First-principles data

r²SCAN+rVV10 gives rhombohedral CaGeSi in R-3m a volumetric mass density of 3.46 g/cm³, a decomposition energy ΔE_d (compound minus competing phases) of 20 meV/atom, a cohesive energy of the solid of 4.19 eV atom⁻¹ and a density of states at the Fermi energy of 0.12 per eV per atom.
r²SCAN+rVV10 predicts that cubic WVTi2 in Fm-3m has a volumetric mass density of 8.70 g/cm³, a decomposition energy ΔE_d (compound minus competing phases) of 79 meV/atom, a cohesive energy of the solid of 5.75 eV atom⁻¹ and a density of states at the Fermi energy of 1.15 per eV per atom.
r2SCAN meta-GGA predicts that rhombohedral Pd4Rh2Co3 in R-3m has a volumetric mass density of 11.02 g/cm³, a decomposition energy ΔE_d (compound minus competing phases) of 40 meV/atom, a cohesive energy of the solid of 4.59 eV atom⁻¹ and a density of states at the Fermi energy of 0.80 per eV per atom.
r2SCAN meta-GGA gives cubic Pt21Ru3Y8 in Fm-3m a volumetric mass density of 15.49 g/cm³, a decomposition energy ΔE_d (compound minus competing phases) of 92 meV/atom, a cohesive energy of the solid of 6.26 eV atom⁻¹ and a density of states at the Fermi energy of 0.55 per eV per atom.
r²SCAN+rVV10 gives hexagonal NbGe2 in P6222 a volumetric mass density of 8.22 g/cm³, a cohesive energy of the solid of 5.33 eV atom⁻¹ and a density of states at the Fermi energy of 0.468 per eV per atom. When NbGe2 (P6222) is measured, the density is 8.295 g/cm³ (CrSi2 type, X-ray density).
r2SCAN meta-GGA predicts that tetragonal CuBiI4 in P4122 has a volumetric mass density of 5.59 g/cm³, a decomposition energy ΔE_d (compound minus competing phases) of 42 meV/atom and a cohesive energy of the solid of 2.25 eV atom⁻¹.
r²SCAN+rVV10 predicts that hexagonal B5C6N5 in P-6m2 has a volumetric mass density of 2.32 g/cm³, a decomposition energy ΔE_d (compound minus competing phases) of 4 meV/atom, a cohesive energy of the solid of 7.24 eV atom⁻¹ and a density of states at the Fermi energy of 0.00 per eV per atom.
r2SCAN meta-GGA gives orthorhombic HfLu3K3RbO7N in Pmn21 a volumetric mass density of 6.98 g/cm³, a decomposition energy ΔE_d (compound minus competing phases) of 29 meV/atom and a cohesive energy of the solid of 5.71 eV atom⁻¹.